Relaxed structures from a DFT study of randomly placed Cu atoms on Al sites in Al (Fm-3m); 25.0 per 100 lattice sites

They can include metastable forms, forms that only their symmetry keeps from distorting, and reference structures, such as a clean host or a free molecule. Many lattices were held, and may come from another functional. Learned potentials proposed many of the starting structures, and made any amorphous part.

A periodic cell (156 Al and 52 Cu atoms), relaxed in PBEsol with the lattice free:
208
Lattice="3.8929 -9.7331 9.763 3.8992 -7.7651 -11.6968 13.5814 5.8098 -0.0126" pbc="T T T"
Al 11.718 -6.021 -9.813
Al 13.589 -3.962 -9.756
Al 5.888 -7.753 -9.72
Cu 7.805 -5.84 -9.72
Al 9.626 -3.917 -9.744
Al 17.487 -3.914 -9.728
Al 15.503 -1.905 -9.73
Al 5.89 -9.733 -7.753
Al 9.801 -9.647 -7.785
Cu 11.613 -7.78 -7.796
Al 7.798 -7.73 -7.759
Al 13.541 -6.026 -7.822
Al 9.741 -5.878 -7.758
Al 17.543 -5.893 -7.795
Al 5.892 -5.791 -7.771
Al 11.644 -3.963 -7.784
Al 13.578 -1.971 -7.784
Al 15.487 0.052 -7.79
Al 3.915 -7.733 -7.721
Al 15.521 -3.971 -7.749
Al 7.746 -3.844 -7.73
Cu 17.53 -7.782 -5.869
Al 9.781 -11.579 -5.848
Cu 11.662 -9.706 -5.818
Al 9.769 -7.782 -5.766
Al 13.453 -7.76 -5.795
Cu 11.609 -5.874 -5.82
Al 15.58 -5.939 -5.8
Cu 7.781 -5.809 -5.792
Al 9.685 -3.958 -5.767
Al 5.869 -3.891 -5.774
Cu 7.794 -1.982 -5.767
Al 11.644 -2 -5.794
Al 15.519 -1.995 -5.775
Al 13.56 -0.015 -5.769
Al 5.874 -11.75 -5.747
Al 7.812 -9.678 -5.735
Al 5.949 -7.642 -5.663
Al 3.927 -5.76 -5.723
Al 13.486 -4.086 -5.725
Al 17.552 -3.888 -5.737
Al 9.791 -13.597 -3.86
Al 11.578 -11.59 -3.855
Al 15.568 -11.564 -3.867
Cu 9.733 -9.665 -3.882
Cu 7.801 -7.752 -3.882
Cu 19.527 -7.773 -3.869
Cu 13.615 -5.899 -3.874
Cu 11.59 -3.943 -3.932
Cu 3.868 -3.841 -3.891
Al 5.821 -2.006 -3.852
Al 7.786 -0.055 -3.924
Al 13.524 1.928 -3.856
Al 7.912 -11.596 -3.813
Al 13.565 -9.698 -3.836
Al 17.52 -9.509 -3.846
Al 15.503 -7.761 -3.769
Al 11.621 -7.744 -3.823
Al 17.543 -5.961 -3.834
Al 9.675 -5.86 -3.842
Cu 5.825 -5.814 -3.847
Al 7.703 -4.004 -3.752
Al 15.522 -3.933 -3.791
Al 13.507 -2.074 -3.768
Al 9.724 -2.01 -3.8
Al 15.556 -0.028 -3.845
Al 5.939 -9.62 -3.68
Al 3.951 -7.781 -3.662
Al 11.605 -0.025 -3.733
Al 5.869 -11.712 -1.964
Cu 5.895 -7.734 -1.951
Al 4.015 -5.685 -1.973
Cu 17.459 -3.98 -2.011
Cu 15.477 -2.012 -2.018
Cu 9.67 -0.039 -2.002
Al 7.784 -17.443 -1.91
Al 9.818 -15.512 -1.871
Cu 11.658 -13.585 -1.931
Al 15.566 -13.636 -1.942
Al 7.85 -13.546 -1.911
Cu 9.736 -11.687 -1.943
Al 13.582 -11.666 -1.938
Al 17.468 -11.535 -1.917
Cu 7.831 -9.807 -1.938
Al 11.47 -9.716 -1.912
Cu 15.528 -9.676 -1.932
Al 19.377 -9.573 -1.898
Al 9.463 -7.858 -1.931
Al 13.525 -7.656 -1.885
Cu 17.474 -7.73 -1.877
Cu 11.514 -5.986 -1.929
Cu 7.812 -5.835 -1.943
Al 15.487 -5.749 -1.866
Al 13.267 -4.145 -1.947
Al 1.995 -3.915 -1.886
Cu 5.89 -3.881 -1.919
Al 9.931 -3.94 -1.923
Al 3.988 -2.101 -1.869
Cu 11.661 -1.978 -1.923
Al 7.726 -1.9 -1.855
Al 13.681 -0.097 -1.922
Al 5.797 -0.017 -1.893
Cu 11.648 1.957 -1.929
Al 13.553 3.881 -1.946
Al 3.79 -7.903 -0.265
Al 5.965 -9.693 -0.191
Al 5.938 -5.931 -0.163
Cu 7.791 -11.692 -0.066
Al 11.549 -11.63 -0.051
Al 15.624 -7.781 -0.069
Al 17.455 -5.713 -0.062
Al 7.76 -3.905 -0.125
Al 13.628 -2.138 -0.137
Al 9.781 -1.899 -0.081
Al 11.68 -0.063 -0.129
Cu 15.568 -0.109 -0.09
Cu 7.746 0.003 -0.062
Al 9.718 1.761 -0.079
Al 9.78 -13.535 0.004
Al 15.573 -11.611 -0.02
Cu 9.7 -9.721 0.006
Al 13.598 -9.718 -0.039
Cu 7.778 -7.814 0.002
Al 11.63 -7.715 0.013
Al 9.714 -5.848 -0.04
Cu 13.595 -5.83 0.017
Cu 3.936 -3.965 0.012
Cu 15.519 -3.927 -0.006
Al 1.949 -1.974 -0.003
Cu 5.84 -1.946 0.015
Al 3.872 -0.026 -0.005
Al 13.574 1.829 -0.014
Al 5.752 1.978 0.026
Al 11.618 3.835 0.002
Al 7.794 -15.493 0.058
Cu 17.509 -9.672 0.05
Al 19.377 -7.668 0.058
Cu 11.647 -3.924 0.061
Al 7.834 -9.895 1.827
Al 5.864 -7.876 1.844
Al 13.629 -7.667 1.837
Al 3.898 -5.959 1.781
Al 1.976 -4.044 1.846
Al 5.838 -3.916 1.827
Al 15.419 -2.007 1.846
Al 7.798 -1.846 1.801
Cu 13.633 -0.066 1.827
Al 7.814 -13.443 1.927
Al 11.582 -9.822 1.928
Al 15.594 -9.696 1.936
Al 9.649 -7.834 1.87
Al 7.747 -5.899 1.906
Cu 11.614 -5.865 1.924
Cu 15.55 -5.806 1.908
Al 9.761 -3.901 1.858
Cu 13.61 -3.938 1.885
Al 17.461 -3.945 1.915
Al 3.931 -2.032 1.88
Al 11.803 -1.963 1.881
Cu 9.769 -0.086 1.878
Al 5.803 -0.017 1.888
Al 11.649 1.787 1.938
Cu 9.762 -11.712 1.974
Al 13.601 -11.697 1.982
Cu 5.834 -11.585 1.959
Al 17.47 -7.576 1.974
Al 13.594 -5.771 3.741
Cu 7.799 -7.87 3.813
Cu 3.792 -7.78 3.805
Al 11.703 -7.762 3.8
Al 9.714 -5.85 3.824
Al 7.757 -3.876 3.843
Al 15.565 -3.892 3.831
Al 11.693 -3.846 3.792
Al 9.641 -1.828 3.842
Al 11.798 -0.091 3.849
Al 15.463 -0.116 3.823
Al 5.808 -13.521 3.913
Al 9.722 -9.824 3.865
Al 13.604 -9.752 3.891
Al 15.554 -7.676 3.868
Al 5.807 -6.042 3.867
Cu 17.481 -5.808 3.946
Al 3.918 -3.943 3.884
Cu 13.609 -2.012 3.853
Al 7.763 -11.686 3.951
Al 5.717 -9.64 3.962
Al 7.743 -9.663 5.798
Al 9.736 -7.806 5.784
Al 3.952 -5.894 5.829
Al 7.72 -5.938 5.759
Al 11.669 -5.814 5.84
Al 15.594 -5.778 5.826
Al 9.665 -3.818 5.819
Al 13.595 -3.838 5.814
Cu 17.427 -3.848 5.839
Al 11.71 -1.852 5.83
Al 15.503 -1.898 5.812
Al 5.779 -11.659 5.877
Cu 5.801 -7.779 5.874
Al 13.639 -7.795 5.899
Al 5.807 -9.7 7.737
Al 11.642 -7.864 7.831
Al 7.749 -7.778 7.793
Al 3.908 -7.742 7.781
Al 9.662 -5.811 7.798
Al 13.628 -5.832 7.822
Al 15.53 -3.824 7.784

A periodic cell (156 Al and 52 Cu atoms), relaxed in PBEsol with the lattice free:
208
Lattice="3.8451 -7.8244 -11.6927 -11.6957 3.856 -7.8112 7.7937 11.6965 -3.8364" pbc="T T T"
Cu -0.065 7.727 -23.313
Cu -1.956 3.813 -21.441
Al -0.154 5.692 -21.322
Al -4.001 -0.348 -19.613
Al -3.769 3.813 -19.585
Cu -5.962 -2.055 -19.513
Cu -1.966 1.9 -19.52
Cu -0.051 3.836 -19.492
Cu -1.982 5.806 -19.477
Al 1.873 5.711 -19.359
Al -0.025 7.675 -19.448
Al 5.647 5.942 -19.311
Al -5.812 -3.892 -17.653
Al -1.919 -0.241 -17.733
Al -1.896 3.928 -17.656
Al -7.831 -2.045 -17.647
Cu -3.935 -1.989 -17.568
Al -5.781 -0.138 -17.593
Al -3.738 1.881 -17.61
Al -0.166 1.904 -17.636
Cu 5.81 3.828 -17.555
Al -3.894 5.819 -17.633
Al -1.989 7.714 -17.598
Al 1.931 7.719 -17.564
Al 1.755 -0.091 -17.542
Al 3.802 1.871 -17.519
Cu 1.832 3.782 -17.532
Cu -0.074 5.813 -17.506
Cu 3.784 5.821 -17.517
Al -0.068 9.724 -17.506
Al -2.017 11.665 -17.371
Al -3.781 -0.057 -15.678
Cu -1.941 1.882 -15.658
Cu -3.862 3.847 -15.698
Al 3.824 3.912 -15.724
Al 1.856 5.758 -15.691
Al 5.77 5.773 -15.742
Cu -3.949 -3.936 -15.643
Al -5.776 -2.052 -15.648
Al -7.789 -0.062 -15.641
Al -0.126 -0.039 -15.557
Al -5.732 1.927 -15.605
Al 1.867 1.93 -15.604
Al 5.858 1.983 -15.639
Al -0.042 3.838 -15.646
Al 7.768 3.851 -15.648
Al -5.796 5.767 -15.581
Al -1.987 5.766 -15.599
Al 3.865 7.697 -15.608
Al -3.895 7.804 -15.587
Al -0.073 7.8 -15.591
Cu -0.061 -4.004 -15.546
Al -1.881 -2.177 -15.526
Al 1.731 -1.973 -15.51
Al 3.8 -0.06 -15.54
Cu -2.011 9.708 -15.546
Al 1.942 9.727 -15.519
Al -0.091 -5.966 -13.778
Al 1.826 -3.927 -13.702
Al -3.867 -2.067 -13.699
Al 3.919 -2.011 -13.669
Al -5.78 -0.022 -13.656
Al 5.863 -0.015 -13.698
Al -2.034 0.083 -13.667
Al -0.016 1.947 -13.67
Al 3.839 2.013 -13.686
Al -2.117 3.673 -13.735
Al -5.787 3.833 -13.652
Cu -1.987 -3.939 -13.62
Cu -0.08 -1.958 -13.605
Cu 1.867 -0.023 -13.65
Al -7.85 1.881 -13.604
Cu -3.957 1.882 -13.645
Al 7.903 1.949 -13.595
Cu 1.904 3.92 -13.6
Al 5.854 3.948 -13.553
Al 9.726 3.865 -13.56
Al -0.048 5.747 -13.602
Al -3.871 5.832 -13.608
Al 3.78 5.798 -13.62
Al 7.761 5.827 -13.567
Al -5.912 7.705 -13.577
Al 5.764 7.697 -13.568
Al -1.9 7.843 -13.581
Al 1.799 7.808 -13.557
Al -3.918 9.679 -13.601
Cu -0.041 9.711 -13.597
Al -1.913 11.63 -13.562
Al 3.868 9.728 -13.534
Al 1.872 -5.929 -11.765
Al -0.085 -3.948 -11.772
Al -1.97 -2.008 -11.757
Al 1.852 -1.973 -11.779
Al -0.088 -0.021 -11.759
Al 3.832 -0.034 -11.781
Al 1.914 1.934 -11.761
Al 3.874 -3.963 -11.737
Al 5.869 -2.021 -11.703
Cu -1.95 1.908 -11.7
Al 5.857 1.95 -11.715
Al -3.893 3.749 -11.661
Al -0.069 3.828 -11.7
Cu 7.774 3.947 -11.664
Al -1.993 5.868 -11.658
Cu 5.777 5.869 -11.652
Al 9.724 5.879 -11.7
Cu -3.951 7.747 -11.674
Al -3.978 11.631 -11.684
Al -7.858 -0.085 -11.639
Al -3.819 0.04 -11.648
Cu -9.676 1.928 -11.604
Al -5.875 1.878 -11.627
Al -7.805 3.842 -11.642
Al 3.832 3.98 -11.638
Al -5.872 5.815 -11.631
Al 1.856 5.901 -11.572
Cu -0.088 7.72 -11.627
Al 7.732 7.8 -11.618
Al -5.758 9.655 -11.585
Al -1.84 9.711 -11.608
Cu -0.095 11.683 -11.586
Al -2.098 13.607 -11.621
Al 3.837 7.728 -11.532
Al 1.638 9.624 -11.494
Cu 1.908 -3.924 -9.799
Al -0.051 -1.973 -9.757
Al 3.865 -1.986 -9.761
Al 5.911 -0.031 -9.754
Al -0.105 1.869 -9.75
Al 5.825 3.984 -9.788
Cu -7.82 5.737 -9.772
Al -0.005 13.673 -9.787
Cu -1.976 -0.03 -9.713
Al 1.922 0.011 -9.722
Al -3.919 1.864 -9.651
Al 3.885 1.924 -9.739
Al -9.777 3.814 -9.666
Al -1.989 3.859 -9.701
Al 1.913 3.86 -9.683
Al -3.931 5.824 -9.689
Cu 3.89 5.826 -9.701
Al -0.039 5.903 -9.705
Al 7.774 5.862 -9.71
Al -2.074 7.849 -9.725
Cu 1.937 7.81 -9.669
Al -7.724 9.687 -9.713
Cu -3.878 9.763 -9.746
Al -1.959 11.653 -9.7
Al 1.81 11.689 -9.7
Al -5.998 -0.084 -9.583
Al -5.952 3.895 -9.576
Al -5.701 7.806 -9.575
Al 5.778 7.767 -9.599
Cu -0.074 9.772 -9.571
Al -7.807 1.922 -9.548
Al 3.868 9.696 -9.533
Cu -5.827 5.802 -7.864
Al 2.073 5.947 -7.87
Al 1.918 -2.001 -7.801
Al -1.989 -1.936 -7.753
Al -0.023 -0.006 -7.759
Cu 1.895 1.905 -7.782
Al 3.867 3.807 -7.757
Cu -7.857 3.926 -7.82
Cu -3.865 7.796 -7.786
Al -0.006 7.823 -7.819
Al 1.915 9.745 -7.761
Al -2.07 9.77 -7.784
Cu 3.787 11.686 -7.778
Al -3.984 -0.06 -7.725
Al 3.847 0.056 -7.714
Cu -5.858 1.91 -7.734
Al -2.015 1.872 -7.68
Al -3.958 3.885 -7.713
Al 0.012 3.854 -7.745
Al -2.026 5.863 -7.732
Al 5.731 5.883 -7.712
Cu 3.894 7.778 -7.718
Cu 5.907 9.71 -7.721
Al 7.76 7.892 -7.576
Al -0.016 11.71 -7.631
Al -5.984 3.999 -5.959
Al 4.044 9.775 -6.013
Cu 5.854 11.697 -5.853
Al 1.943 0.031 -5.754
Al -0.011 1.897 -5.758
Cu 3.882 1.911 -5.77
Al 2.018 3.814 -5.821
Cu -3.931 5.762 -5.816
Al 0.061 5.826 -5.802
Al 1.999 7.78 -5.794
Cu 5.854 7.779 -5.811
Cu 7.856 9.763 -5.799
Al -4.022 1.926 -5.721
Al -2.044 3.899 -5.717
Al 3.905 5.887 -5.73
Al 0.011 -1.894 -5.648
Al -2.003 -0.077 -5.631
Al 5.994 9.853 -4.047
Cu 2.024 5.866 -3.858
Al 4.071 7.845 -3.865
Cu 0.075 0.009 -3.827
Al -1.932 1.849 -3.811
Al 1.985 1.918 -3.763
Al 0.103 3.902 -3.826
Al 3.847 3.866 -3.726
Al 0.009 1.836 -1.888
Cu 1.954 3.858 -1.91

A periodic cell (156 Al and 52 Cu atoms), relaxed in PBEsol with the lattice free:
208
Lattice="-0.0066 7.7453 11.6361 0.0483 -11.6834 7.8011 15.5755 -0.0487 0.0237" pbc="T T T"
Al 3.938 -1.997 1.897
Al 13.605 -0.068 1.936
Al 1.926 -0.038 1.929
Cu 5.889 -0.027 1.856
Cu 11.715 -1.97 1.969
Al 0.045 -1.942 1.98
Al 7.749 -1.897 1.956
Al 9.747 -0.14 1.993
Cu 1.96 -1.946 3.841
Al 3.842 -0.01 3.801
Cu 7.819 0.01 3.827
Al 5.88 1.793 3.772
Al 7.802 -3.976 3.853
Al 0.055 -3.869 3.916
Al 3.942 -3.918 3.911
Al 11.619 -3.894 3.876
Cu 9.707 -1.997 3.922
Al 5.873 -1.853 3.861
Al 13.699 -1.949 3.936
Al 11.676 -0.111 3.894
Cu 15.572 -0.075 3.894
Al 1.859 1.864 3.903
Al 9.726 1.901 3.905
Al 13.697 1.855 3.979
Cu 1.92 -0.046 5.734
Al 13.581 -7.839 5.837
Al 4.081 -6.032 5.773
Al 15.547 -5.956 5.768
Al 11.683 -5.878 5.832
Cu 7.795 -5.848 5.815
Al 5.97 -3.993 5.8
Al 13.662 -3.939 5.805
Al 1.968 -3.844 5.791
Cu 0.017 -1.971 5.828
Al 7.818 -1.946 5.754
Al 3.858 -1.847 5.816
Al 9.697 -0.078 5.795
Al 7.797 1.876 5.824
Al 1.902 3.826 5.835
Al 1.984 -7.793 5.904
Cu 5.988 -7.779 5.854
Al 9.624 -4.027 5.933
Al 11.621 -2.034 5.856
Al 13.729 -0.128 5.939
Al 5.89 -0.012 5.88
Al 5.836 3.804 5.881
Al 9.605 -7.661 5.99
Al 0.069 1.785 5.987
Al 3.791 1.764 5.95
Al 11.727 1.84 5.964
Al 9.799 3.847 5.972
Al 13.615 3.786 5.977
Al 6.03 -5.948 7.713
Al 3.973 -3.921 7.711
Al 1.905 -1.725 7.687
Al 4.038 -11.671 7.813
Cu 9.742 -9.773 7.844
Cu 13.674 -9.818 7.828
Al 2.104 -9.712 7.833
Al 5.883 -9.686 7.8
Al 15.552 -7.879 7.825
Cu 3.977 -7.798 7.841
Al 2.017 -5.882 7.771
Cu 9.789 -5.835 7.834
Al 0.032 -3.875 7.774
Cu 7.827 -3.948 7.791
Al 5.945 -2.032 7.773
Al 9.65 -1.982 7.81
Cu 3.964 -0.06 7.759
Cu 7.821 -0.075 7.762
Al 11.652 -0.135 7.847
Cu 15.549 -0.131 7.792
Al 9.642 1.814 7.828
Cu 13.677 1.833 7.813
Cu 1.944 1.883 7.751
Cu 11.655 3.763 7.822
Cu 7.839 -7.831 7.86
Al 11.579 -7.822 7.862
Al 13.647 -5.856 7.853
Al 11.708 -3.915 7.86
Al 13.677 -2.047 7.878
Al 5.912 1.874 7.869
Al 0.049 3.85 7.896
Al 3.847 3.815 7.859
Al 7.772 3.881 7.97
Al 7.948 -5.898 9.639
Al 3.918 -1.895 9.634
Al 0.127 1.741 9.579
Al 3.751 1.763 9.585
Al 13.545 3.779 9.636
Al 7.926 -9.76 9.664
Al 11.656 -9.767 9.719
Al 5.882 -7.847 9.715
Al 4.02 -5.855 9.672
Al 11.637 -5.891 9.746
Cu 5.912 -3.962 9.688
Al 1.993 -3.862 9.692
Al 9.76 -3.889 9.704
Al 7.777 -2.09 9.748
Cu 11.646 -1.988 9.741
Al 0.066 -1.833 9.726
Cu 1.976 -0.067 9.68
Al 6.022 -0.063 9.67
Al 13.608 -0.06 9.707
Al 11.672 1.82 9.718
Cu 7.812 1.888 9.705
Cu 1.93 3.794 9.707
Cu 5.794 3.788 9.691
Al 9.833 3.772 9.706
Al 3.902 5.796 9.711
Cu 7.864 5.833 9.7
Cu 11.678 5.794 9.746
Cu 15.519 5.767 9.686
Cu 3.953 -9.78 9.764
Al 15.598 -9.816 9.774
Al 13.655 -7.908 9.789
Al 2.039 -7.843 9.757
Cu 9.771 -7.832 9.806
Al 15.588 -5.922 9.8
Cu 13.631 -3.948 9.801
Al 9.567 -0.048 9.826
Al 5.925 1.861 11.51
Al 3.877 3.747 11.55
Al 0.021 3.825 11.496
Al 7.81 3.806 11.477
Al 1.909 5.75 11.52
Al 5.92 5.782 11.475
Al 9.73 5.8 11.511
Al 5.932 -5.837 11.641
Al 3.957 -3.86 11.634
Cu 9.686 -1.994 11.64
Al 13.6 -1.988 11.635
Al 3.954 -0.015 11.616
Cu 9.764 1.9 11.606
Al 13.601 5.736 11.592
Al 3.963 -7.906 11.705
Al 11.707 -7.852 11.734
Cu 15.608 -7.865 11.736
Al 7.872 -7.809 11.679
Al 2.002 -5.876 11.658
Al 13.579 -5.876 11.722
Al 7.917 -3.918 11.736
Al 15.571 -3.901 11.675
Al 11.57 -3.791 11.746
Al 5.929 -1.954 11.676
Al 1.943 -1.798 11.67
Al 11.499 -0.194 11.725
Cu 7.797 -0.084 11.687
Cu 15.49 -0.058 11.659
Al 1.887 1.749 11.65
Al 13.663 1.824 11.663
Al 11.667 3.834 11.685
Al 9.833 -5.878 11.779
Al 7.936 1.782 13.479
Al 15.583 -5.957 13.619
Cu 11.703 -5.889 13.649
Al 1.975 -3.877 13.64
Al 13.566 -3.929 13.642
Cu 11.647 -1.985 13.647
Al 0.046 -1.795 13.608
Cu 2 -0.033 13.591
Cu 9.764 -0.026 13.614
Al 3.929 1.79 13.649
Al 11.584 1.844 13.586
Al 5.903 3.744 13.557
Al 1.947 3.81 13.613
Al 13.647 3.795 13.638
Al 9.719 3.933 13.572
Al 3.971 -5.87 13.675
Al 7.88 -5.86 13.715
Al 5.957 -3.857 13.685
Cu 9.742 -3.947 13.666
Al 3.942 -1.858 13.653
Al 8.078 -1.887 13.669
Al 13.555 -0.069 13.655
Al 5.981 -0.001 13.663
Al 0.022 1.753 13.669
Al 11.525 -3.811 15.52
Al 13.604 -1.994 15.537
Al 1.987 -1.813 15.526
Cu 4 -0.053 15.54
Al 11.527 -0.141 15.515
Al 1.991 1.715 15.531
Al 9.639 1.797 15.544
Cu 5.921 1.869 15.492
Cu 13.597 1.852 15.521
Al 13.46 -5.904 15.602
Al 15.557 -4.01 15.597
Al 3.993 -3.885 15.621
Al 5.983 -1.857 15.615
Cu 7.853 -0.052 15.577
Cu 15.534 -0.118 15.598
Al 1.956 -5.882 15.654
Al 9.904 -5.895 15.686
Al 7.986 -3.903 15.701
Cu 9.719 -1.957 15.651
Al 5.975 -5.841 15.756
Cu 9.824 -3.931 17.529
Al 13.556 -3.939 17.505
Al 1.986 -3.849 17.483
Cu 5.912 -3.789 17.496
Al 15.559 -1.984 17.494
Al 7.902 -1.895 17.542
Al 4.024 -1.811 17.477
Al 11.519 -1.969 17.57
Al 7.869 -3.947 19.299
Al 11.653 -3.958 19.429
Al 15.582 -3.994 19.382
